Computed values

We ran r²SCAN on C$_{10}$H$_8$BrN$_3$O$_2$ (P2$_1$/m) (+1% biaxial strain in the (001) plane) and found that its calculated minimum direct band gap is 2.591 eV. We ran vdW-DF-C09 on rhombohedral AlBiO$_3$ and found that its calculated minimum direct band gap is 2.933 eV. When BaIn4O7 (Pmmn) is calculated with SG4, the calculated minimum direct band gap is 1.571 eV. When C$_4$H$_6$As$_{10}$ (P2$_1$/c) (at 1 GPa) is calculated with HSE06+D3(BJ), the calculated minimum direct band gap is 0.461 eV. When AlInScN$_3$ (P3m1) (-2.4% uniaxial strain along [0001]) is calculated with LDA, the calculated minimum direct band gap is 1.204 eV. We ran GW (G0W0 from PBEsol) on C$_{14}$H$_{14}$F$_2$N$_2$OZn (P-1) and found that its calculated minimum direct band gap is 3.868 eV. When MgSe (R-3m) is calculated with vdW-DF-cx, the calculated minimum direct band gap is 2.482 eV. Measurements on MgSe (zincblende, F-43m) find a band gap of 4.0 eV. When Hg2Cd3S4Se (I-4m2) (on the lattice of Hg2Mg3S4Se) is calculated with TASK, the calculated minimum direct band gap is 1.554 eV.